Task: estimate the one-shot HSE06 on r2SCAN+rVV10 orbitals and geometries result for an isolated slab with 8 metal-atom layers built from bulk P21/c HfO2 in the (-101) orientation (surface excess of 1 O per 35 Å² on each side, as peroxo species) (remark: not checked against measurements; the k-mesh can miss a band edge).
Answer: ionisation energy (mean of both faces) 8.19 eV, electron affinity (mean of both faces) 3.21 eV and theoretical band gap (counting any surface states) 4.99 eV

Q: What does r2SCAN give for interstitial Fe in 4H-SiC (P63mc) (net spin 0 μB at charge +2 and 1 μB at charge +1, in a metastable form at charge +1) (remark: from an extrapolated curve; such barriers missed their lab check, and real ones can be far lower)?
A: The classical capture barrier from the configuration-coordinate curves (electron capture at charge +2) is 1.39 eV.

Q: What does transition-state theory on optB88-vdW//r2SCAN+rVV10 give for the reaction Ru(EtCp)2 → C14H17Ru* + H* (by C-H scission; Ru(EtCp)2 = bis(ethylcyclopentadienyl)ruthenium) at a full inhibitor layer of methanesulfonic acid (bound by MeSO3H → CH3SO3* + ½ H2; 5.7 per nm²) on clean ruthenium (0001) surface (cell footprint 1.57 nm², gas pressure set to 10 Pa) (remark: not checked against measurements; an inhibitor lifts off the surface, over an unknown barrier; assumes that the H is carried off; includes a rearrangement of the surface; the inhibitors move aside, over an unknown barrier; with estimated vibrations)?
A: The log10 of the net rate per site in s⁻¹, ignoring competing reactions (150 °C) is -11.1, the log10 of the net rate per site in s⁻¹, ignoring competing reactions (250 °C) is -9.3 and the log10 of the net rate per site in s⁻¹, ignoring competing reactions (350 °C) is -8.0.

Q: What does r2SCAN+rVV10 give for the reaction O-H* + O-Hf(C5H5)(NMe2)2* → (O)2Hf(C5H5)(NMe2)* + HNMe2 (later ligand exchange; following O-H* + HfCp(NMe2)3 → O-Hf(C5H5)(NMe2)2* + HNMe2; the grafted Hf is bonded to one O of the surface) on a-SiO2 with 4.1 OH/nm² (cell cross-section 1.45 nm² parallel to the surface) (remark: not checked against measurements; one patch of a glass that a learned potential made)?
A: The reaction energy (to the separated products) is 0.09 eV, the reaction energy (to the adsorbed products, before desorption) is -0.51 eV and the desorption energy of the gaseous product is 0.60 eV.

Q: What does r2SCAN+rVV10 give for the reaction O-AlMe2* + H2O2 → O-AlMe(OMe)* + H2O (oxidant's insertion; following O-H* + AlMe3 → O-AlMe2* + CH4; the grafted Al is bonded to one O and one OH of the surface) on hydroxylated α-Al2O3(0001), with 15.3 bridging OH per nm² (1.37 nm² cell)?
A: The length of the new Al-O bond in the product is 1.76 Å and the length of the new C-O bond in the product is 1.40 Å.

Task: estimate the r2SCAN-D4//ωB97X-D3(BJ) result for gaseous SOCl2 (name: thionyl chloride) (remark: not checked against measurements).
Answer: vertical ionization energy 10.94 eV, adiabatic ionization energy 10.54 eV, vertical electron affinity 0.53 eV and anion vertical detachment energy 4.16 eV

Task: estimate the r2SCAN result for an O atom (bonded to 3 Ga; 3.23 Å from the defect) at interstitial H (charge -1; as a hydroxyl; nearest metals Zn at 2.4 Å, Zn at 2.5 Å, Zn at 2.8 Å, In at 2.9 Å and Ga at 2.9 Å) in amorphous In-Ga-Zn oxide (In:Ga:Zn = 1:3:2) (remark: such values missed their lab check; a learned potential made the glass; metals trap two of the electrons, and in HSE06 such forms are almost never as stable as charge +1).
Answer: quadrupole coupling C_Q of ¹⁷O 5.77 MHz and field-gradient asymmetry η 0.08

Q: What does r2SCAN-D4//ωB97X-D3(BJ) give for the gas-phase ion-pair formation e⁻ + Mo(C4H6) → Mo⁻ + 1,3-C4H6⁺ + e⁻ (ligand: butadiene) (remark: not checked against measurements; a ground state's spin is unsure)?
A: The thermochemical threshold energy at 0 K is 9.40 eV.

Task: estimate the RPBE-D3//r2SCAN+rVV10 result for atomic O adsorbed on β-Si3N4(0001) with 6.0 NH2 and 6.0 NH per nm² (coverage 0.67 per nm²) (remark: not checked against measurements; at best metastable, as a reacted form is lower in r2SCAN+rVV10).
Answer: adsorption energy (negative if bound) -2.43 eV and adsorption energy (against half a free O2 molecule) 0.46 eV

Task: estimate the r2SCAN result for a Zn atom (bonded to 4 O; 2.58 Å from the defect) at interstitial H (charge -1; as a hydroxyl; nearest metals Zn at 2.4 Å, Zn at 2.5 Å, Zn at 2.6 Å, In at 2.8 Å and Zn at 3.1 Å) in amorphous phase of In-Ga-Zn-O with 1:1:2 cation stoichiometry (remark: not checked against measurements; a learned potential made the glass; it may ionize in a larger cell; metals trap two of the electrons, and in HSE06 such forms are almost never as stable as charge +1; without the cell's charged background, about 0.2 eV higher per unit of positive charge; with the core hole its sign may differ).
Answer: initial-state Zn 1s binding-energy shift (relative to its element's mean in the defect-free film) 0.17 eV and initial-state Zn 1s binding-energy shift (relative to the same atom without the defect) -0.15 eV

Q: What does rev-vdW-DF2 on r2SCAN+rVV10 geometries give for a lone Zr atom on a free-standing graphene membrane with a divacancy, 4 of its perimeter carbon atoms being replaced by O (remark: the same calculation in r2SCAN+rVV10 missed its lab check; a lower state that displaces an atom of the sheet isn't counted)?
A: The binding energy (at its deepest site, against the free atom, positive if bound) is 5.69 eV and the energy relative to an adatom on the pristine sheet (at its deepest site) is -3.54 eV.

Q: What does CCSD(T)//PBE0-D3(BJ) give for the gas-phase reaction Zr(NMe2)3(StBu) → Zr(NMe2)3 + StBu (remark: not checked against measurements)?
A: The bond dissociation enthalpy at 298 K is 380.4 kJ/mol.